DFT results

[LDA] AuCuNiSn in Pmn21, #31: volume = 14.5 Å³ per atom
[r²SCANh] InAs in P63mc, #186, fixed InSb cell: calculated band gap = 0.24 eV; vs measured: unstrained InAs (F-43m): band gap = 0.35 eV (298 K)
[revPBE] 2H-Si0.5Ge0.5, +1.5% equibiaxial strain in (0001) (remark: doubtful: the gap is so narrow that the bands may be inverted): electron effective mass = 0.13 electron masses
[r²SCAN] V3TaNb2C6 in P-6, #174 (remark: doubtful: it includes the strain energy of another functional's geometry): formation energy = -0.10 eV per atom
[r²SCAN] LaTe3, two-dimensional (2D) nanosheet: mean distance to the nearest neighbour = 2.962 Å, height between the outermost atoms = 7.828 Å, lattice constant a = 4.120 Å, lattice constant b = 6.428 Å, mean distance from the La site to its 8 nearest neighbours = 3.311 Å
[GGA-PBE] ordered W0.5Mo0.5O3 in Pmma, #51: lattice constant a = 7.539 Å, lattice constant b = 7.538 Å, lattice constant c = 4.068 Å, density = 5.399 g/cm³, mean distance to the nearest neighbour = 1.822 Å, shortest distance from W to its first shell of neighbours = 1.760 Å
[r²SCAN] CoNiSi4 in P4/mmm, #123, at p = 3 GPa: density of states within about 0.2 eV of the Fermi level = 0.170 states/eV per atom
[GGA-PBE] Zr2Fe3Ge in P63/mmc, #194: lattice constant a = 5.014 Å, lattice constant c = 8.174 Å; vs measured: a = 5.02, c = 8.169 Å (MgZn2 type)
[GGA-PBE] ZnSnCl6 in R-3, #148: calculated smallest direct gap = 1.734 eV
[LDA] RbTiSSe in Pmm2, #25: magnetic moment = 0.22 μB per atom
[r²SCAN] Nb3VO8 in C222, #21: density of states within about 0.4 eV of the Fermi level = 0.252 states/eV per atom, spin polarisation near the Fermi level = -30.26 %, largest spin moment on one atom = 1.445 μB
[GGA-PBEsol] SrVSb2 in I4/mmm, #139, +0.5% equibiaxial strain in (110): volume = 26.1 Å³ per atom
[GGA-PBEsol] Cd2PI in R3m, +3% uniaxial strain along [1-100]: mean transverse strain = -0.975 %
[GGA-PBEsol] Cs2SnPbCl6 in P4/mmm, +2% biaxial strain in the (001) plane: volume = 35.7 Å³ per atom
[GGA-PBE] ZrP2S6 in Fdd2, #43, +2.4% equibiaxial strain in (100): hole mass (harmonic mean over directions) = 1.530 m_e
[PET-OMat-S (machine-learned potential)] Hf4NbN5 in I4/mmm: formation energy = -1.65 eV per atom
[r²SCAN+D3(BJ)] Mo2VReS8 in Pmm2: formation energy = -0.91 eV per atom
[AM05] ordered Ba4PbAs0.5P0.5 in Amm2, #38: density of states within about 0.4 eV of the Fermi level = 0.587 states/eV per atom
[rVV10] ScGe2InTe5 in P3m1, #156: formation energy = -0.42 eV per atom
[PBE+D3(BJ)] Bi2Se2ICl in Pmn21, on the lattice of Bi2S2ICl (remark: doubtful): hole mass (harmonic mean over directions) = 0.486 m_e
[WC] LaYO3 in P3m1, #156, +0.75% equibiaxial strain in (10-10): energy relative to the unstrained cell = 0.610 meV/atom, mean in-plane stress, positive in tension = 0.819 GPa
[r²SCAN] ordered MgGe0.5Si0.5O3 in Cc, #9, ε_[010] = +1.2%, uniaxial: calculated band gap = 4.30 eV
[LDA] FeCo2Ni in C2/m, #12, ε_[010] = +1.5%, uniaxial: magnetic moment = 1.61 μB per atom
[GFN1-xTB (tight binding)] In6P5As in Pm, #6, +3% (001) biaxial strain, out-of-plane dimension fixed: energy relative to the unstrained cell = 20.71 meV/atom, mean in-plane stress, positive in tension = 3.883 GPa